First-principles data

Within r2SCAN+U, the (011) surface plane of MnV₂O₅ (Cmcm) (on: anion) is found to have an adsorption energy of H on an anion of -0.64 eV. DyBr₂Cl (C2/m) was studied in r2SCAN+rVV10 (remark: 4f moments left out), where its net moment equals 0.00 μB per atom. YMoC₂ (Pnma) was studied in r2SCAN+rVV10, where its bulk modulus equals 209 GPa. Within r2SCAN, Ni₁₅Zn₄Al (P4/mmm) is found to have a density of 8.82 g/cm³, an energy above competing phases of 18 meV/atom, a cohesive energy of 4.13 eV/atom and a states at Fermi level of 0.63 per eV per atom. Within r2SCAN, a neutral O vacancy in SrZrO3 (Pnma) (O-rich) is found to have a defect formation energy of 7.10 eV. Within r2SCAN, the (0001) surface of Mg2B (P-3m1) (slab: large) is found to have an adsorption energy of H by r2SCAN of -0.25 eV. ZnAlBiTe (R3m) was studied in HSE06, where its calculated band gap equals 1.03 eV. ThNi₂In (Pmma) was studied in r2SCAN, where its density equals 10.17 g/cm³, its energy above competing phases equals 1 meV/atom, its cohesive energy equals 4.86 eV/atom and its states at Fermi level equals 0.42 per eV per atom. NaMnFe2(PO4)3 (C2/c) was studied in r2SCAN+U, where its energy of formation equals -2.33 eV per atom. A Cr_Ga center in Ga₃AlP₄ (P4̄3m) was studied in r2SCAN, against HSE06's band edges, where its defect's donor level, below the conduction-band bottom equals 1.59 eV, its defect's acceptor level, above the valence-band top equals 1.21 eV and its defect's deepest level, from the nearer band edge equals 1.08 eV. Within r2SCAN+rVV10, beta-bismuth orthoniobate is found to have a density of 7.49 g/cm³, an energy above competing phases of -31 meV/atom and a cohesive energy of 5.77 eV/atom. As measured, BiNbO4 (phase not stated) has a density of 7.297 g/cm³ (from XRD lattice parameters). Mn on Al's site in Zn2AlO2N (Cmc21) was studied in derived from HSE06, and from the study of a defect (r2SCAN, against HSE06's band edges), where its distance of Mn's acceptor level from the nearer band edge equals 0.13 eV. Within DD-RSH-CAM with spin-orbit coupling, TlYP₂Se₆ (P2₁) is found to have a calculated band gap of 2.40 eV. Within HSE06, Tl₄SnI₆ (P4/mnc) is found to have a calculated least direct gap of 2.40 eV and a calculated band gap with spin-orbit coupling of 1.56 eV. The (101) surface plane of MgBe₂Te₃ (Cc) was studied in r2SCAN+rVV10, where its semilocal electron affinity equals 3.19 eV and its semilocal ionisation energy equals 5.56 eV. Within HSE06, RbTmW2O8 (C2/c) is found to have a volume of 13.2 Å³ per atom. A neutral Va_C center in Hf₅ZrC₆ (C2/m) was studied in r2SCAN, where its change of the net moment by a vacancy equals 0.00 μB. The (100) surface plane of BaV₄O₉ (P2/c) was studied in r2SCAN+U, where its adsorption energy of H2O on a metal or metalloid ion equals -0.91 eV, its adsorption energy of CO on a metal or metalloid ion equals -0.17 eV and its adsorption energy of CO on a metal or metalloid ion less that of H2O equals 0.74 eV. CaNbO₄ (P2₁/c) was studied in HSE06, where its calculated least direct gap equals 2.79 eV, its calculated band gap with spin-orbit coupling equals 2.79 eV, its density equals 3.98 g/cm³ and its energy above competing phases equals 205 meV/atom. Ti₅C₄O (R3̄m) was studied in r2SCAN, where its elongation of the equilibrium shape equals 1, its flatness of the equilibrium shape equals 1.27, its share of the equilibrium shape on its main form of face equals 76 %, its mean surface energy of the equilibrium shape equals 1.647 J/m², its formation energy of a 5 nm particle equals -1.221 eV per atom and its sphericity of the equilibrium shape equals 0.84. Within r2SCAN, a Pᵢ center in InAlO₂ (R3̄m) is found to have a volume that one added P atom takes up of 49.9 Å³ and a change of the cell's net moment with one P atom added of 0.00 μB. The (010) surface plane of CuMgVO₄ (Cmcm) was studied in r2SCAN, where its ionization potential equals 5.87 eV. W₂Mo (Fd3̄m) was studied in r2SCAN (remark: the magnetic order is undecided), where its largest atomic moment equals 0.61 μB, its magnetisation equals 0.18 T, its size of the spin polarisation at Fermi level equals 24 % and its lead of parallel spins over the best other order equals 1 meV per magnetic atom. An isolated Ta impurity in Sc₂Co₃Ge₅ (Cmc2₁) was studied in r2SCAN, where its heat of solution of Ta equals -1.03 eV, its heat of solution of Ta at saturation equals 0.18 eV and its change of volume by one atom of Ta equals -4.2 Å³.